Computed values

Mo(110) slab with a p(2×1) array of O adatoms in threefold-coordinated hollows (½ monolayer), C atom (in C13H17HfO; bonded to H, 2 C and Hf; one of 8 alike) of reacted Hf(MeCp)2Me(OMe) (split into C13H17HfO (on Mo and O) and CH3 (on Mo)), adsorbate coverage of 0.55 per nm² | r2SCAN ΔSCF on r2SCAN+rVV10 geometries (remark: not checked against measurements; other products may be lower) | core-level C 1s binding-energy shift (relative to C bonded to H, 2 C and Hf in gaseous Hf(MeCp)2Me(OMe), a mean over 8 such atoms, after adding the adsorbate-free surface's work function): -0.15 eV | initial-state part of the C 1s shift (relative to C bonded to H, 2 C and Hf in gaseous Hf(MeCp)2Me(OMe), a mean over 8 such atoms, after adding the adsorbate-free surface's work function): 1.54 eV | final-state (screening) part of the C 1s shift (relative to C bonded to H, 2 C and Hf in gaseous Hf(MeCp)2Me(OMe), a mean over 8 such atoms, after adding the adsorbate-free surface's work function): -1.69 eV
α-cristobalite SiO2(101) with 4.9 single silanols per nm², C atom (in C8H17CoN2; bonded to 2 N and C) of the adsorbed product of the step O-H* + Co(iPr-amd)2 → O-Co(iPr-amd)* + HiPr-amd (iPr-amd = N,N'-diisopropylacetamidinato), coverage 0.61 per nm² | r2SCAN ΔSCF on r2SCAN+rVV10 geometries (remark: not checked against measurements; the product may have lower forms; less sure, as electrons probably drifted into a level that the hole pulls down) | C 1s binding energy shift relative to C bonded to 4 H in gas-phase CH4: 1.13 eV | final-state component ΔE_final of the C 1s shift from C bonded to 4 H in CH4 gas: -2.21 eV